Calculations on Nb2TaMo (space group C2/m) with r2SCAN yield a volumetric mass density of 11.10 g cm⁻³, an average nearest-neighbor distance of 2.767 angstrom, a length of lattice vector a of 5.533 angstrom, a lattice constant b of 9.198 angstrom, a lattice constant c of 2.893 angstrom and a conventional unit-cell parameter β of 109.9 °.